Zr3Nb5Pd2 [Amm2] was studied in r2SCAN meta-GGA (remark: doubtful: the cell and its end members may not have kept one structure), where its energy of mixing from Nb4Pd and Zr4Pd in the Fmmm structure equals 83.25 meV/atom.